hexagonal lanthanum fluoride selenide in P6₃/mmc; r2SCAN; electron effective mass in the ab plane: 0.53 m_0; effective mass of electrons along the crystallographic c axis: 0.40 m_0
orthorhombic ZrNiBaS₃ in Cmcm; r2SCAN; Ni–S nearest-neighbor distance: 2.26 angstrom; Zr–S nearest-neighbor distance: 2.56 angstrom; Ba–S nearest-neighbor distance: 3.08 angstrom
FrSF5 in Pnma; r2SCAN; S 3p electron count per atom (filled states): 1.8; VBM-referenced center of mass of the occupied S 3p partial DOS: -6.21 eV; F 2p electron count per atom (filled states): 5.4; VBM-referenced center of mass of the occupied F 2p partial DOS: -3.64 eV
tetragonal PdRhNi in I4mm; r2SCAN; magnetization: 0.67 T; Fermi-level spin polarization: -61 %
Co4Ni15Pt in P4/mmm; r²SCAN+SOC; magnetocrystalline anisotropy coefficient: -1.26 MJ/m³; magnetocrystalline anisotropy energy: -0.090 meV per magnetic atom; total spin magnetisation (μ₀M_spin): 1.04 T
Zr6RuCu5 in Cmmm; r2SCAN; product of resistivity and electron mean free path along the least favourable axis: 14.3 ×10⁻¹⁶ Ω m²; spin polarisation of the current: -20 %
Y2TiPt3Si4 in P-4m2; r2SCAN; imaginary dielectric function ε2 (interband only) at 0.5 eV: 36; imaginary dielectric function ε2 (interband only) at 0.75 eV: 33; imaginary dielectric function ε2 (interband only) at 1 eV: 29; imaginary dielectric function ε2 (interband only) at 1.25 eV: 29; imaginary dielectric function ε2 (interband only) at 1.5 eV: 24; imaginary dielectric function ε2 (interband only) at 2 eV: 18
ZnAuTe2 in I-42d; r²SCAN+rVV10; calculated electronic band gap: 0.00 eV